Calculated properties

SnS2 (R-3m), sheet, 3 layers | r2SCAN+D3(BJ) | hole effective mass (harmonic mean over directions) 2.063 m_e